evGW0@r2SCAN gives Ga2BPAs2 in Imm2 (+3% (001) biaxial strain, out-of-plane dimension fixed) a computed band gap of 1.0 eV. OFR2 predicts that Ni7Al in Fm-3m has a computed band gap of 0.0 eV.